Simulation summary

Q: What does r2SCAN give for ordered BaMg<sub>0.5</sub>Zn<sub>3.5</sub> in P-4m2?
A: The ħω_p (intraband, unscreened) is 4.79 eV, the smallest principal value of unscreened ħω_p is 4.15 eV, the lowest plasmon energy is 10.16 eV, the localized surface plasmon resonance quality factor −ε<sub>1</sub>/ε<sub>2</sub> at 633 nm is 0.74, the absorptance averaged over the solar spectrum in the opaque limit is 32 % and the daylight transmittance of a 10 nm film is 33 %.

Task: estimate the r2SCAN+rVV10 result for Tm<sub>2</sub>Te<sub>5</sub> in Cmcm.
Answer: electronic density of states N(E<sub>F</sub>) with SO coupling 0.16 per eV per atom

Q: What does r2SCAN+U give for CuCoF<sub>5</sub> in C2/c?
A: The effective hole mass along the crystallographic c axis is 3.7 m_0, the m<sub>h</sub>* (⊥ bc plane) is 14 m_0 and the hole mass along the b-axis is 36 m_0.

Q: What does r2SCAN give for BaNi<sub>2</sub>Zn<sub>3</sub> in Cmcm?
A: The elastic constant C<sub>44</sub> is 48.7 GPa, the elastic constant C<sub>55</sub> is 27.5 GPa and the elastic constant C<sub>66</sub> is 8.7 GPa.

Q: What does r2SCAN give for CeNiAsO in P4/nmm?
A: The max. atomic-sphere spin moment m<sub>s</sub> is 0.69 μ_B.

Task: estimate the r2SCAN result for Ca<sub>2</sub>ZrTaN<sub>4</sub> in P2/m.
Answer: interband contribution to ε<sub>2</sub> at 3 eV 6.0 and interband contribution to ε<sub>2</sub> at 5 eV 3.0

Task: estimate the r2SCAN result for Ta<sub>2</sub>Cr<sub>4</sub>Zn<sub>3</sub>N<sub>3</sub> in C2/c.
Answer: V<sub>zz</sub> at the Ta nucleus 3.12 ×10²¹ V/m², Ta quadrupolar asymmetry parameter η<sub>Q</sub> 0.59, Ta quadrupolar coupling constant C<sub>Q</sub> (absolute value) 239 MHz and highest nuclear quadrupole resonance frequency of tantalum 49.3 MHz

Q: What does HSE06 give for Pd<sub>3</sub>Pt in Pmm2?
A: The calculated band-gap energy is 0.00 eV.

Task: estimate the r2SCAN+U result for Ag<sub>3</sub>MnF<sub>6</sub> in P2<sub>1</sub>/c.
Answer: calculated band-gap energy 1.14 eV

Task: estimate the r2SCAN+rVV10 result for Rb<sub>3</sub>PrNd<sub>2</sub>S<sub>6</sub> in C2/m.
Answer: ΔH<sub>f</sub> -2.13 eV per atom

Q: What does r2SCAN+rVV10 give for SrLaAgTe<sub>3</sub> in Pnma?
A: The effective mass of electrons along the crystallographic b axis is 0.42 m_0, the electron effective mass along a is 1.2 m_0 and the electron mass parallel to the c-axis is 1.2 m_0.

Task: estimate the r2SCAN result for LaY<sub>2</sub>In<sub>6</sub> in P6/mmm.
Answer: lightness (L*) 82, colour parameter a* -1, color parameter b* 4 and C* value in CIELAB color space 4

Q: What does r2SCAN+U give for SrCaCrNbO<sub>6</sub> in Pc?
A: The modulus of rigidity (G) is 99.4 GPa, the Young's modulus of elasticity is 252 GPa, the ν is 0.27, the density ρ is 5.15 g cm⁻³, the incompressibility K is 179 GPa and the universal elastic anisotropy (A<sub>U</sub>) is 0.03.

Task: estimate the r2SCAN+rVV10 result for C<sub>16</sub>H<sub>11</sub>F<sub>3</sub>O in P-1.
Answer: V<sub>zz</sub> at the O nucleus -16.7 ×10²¹ V/m², O quadrupolar asymmetry parameter η<sub>Q</sub> 0.08, O quadrupolar coupling constant C<sub>Q</sub> (absolute value) 10.3 MHz and highest nuclear quadrupole resonance frequency of oxygen 3.10 MHz

Task: estimate the r2SCAN+rVV10 result for C<sub>2</sub>O<sub>5</sub>F<sub>2</sub> in P4<sub>1</sub>2<sub>1</sub>2.
Answer: energy above hull (E<sub>hull</sub>) 286 meV per atom, crystal binding energy relative to isolated atoms 4.48 eV per atom and density ρ 2.23 g cm⁻³

Task: estimate the r2SCAN result for RhPtZn4Si2 in P-6m2.
Answer: reflectance at a wavelength of 450 nm 52 %, reflectance at a wavelength of 550 nm 46 %, reflectance at a wavelength of 633 nm 44 % and reflectance at a wavelength of 650 nm 44 %